| formula | symmetry | method | calculated band gap [eV] | measured |
|---|---|---|---|---|
| zinc-blende AlP | F-43m | HSE06 | 2.29 | band gap = 2.45 eV (300 K, indirect) |
| MgCdTeS | Cm | PBE+D3(BJ) | 1.41 | - |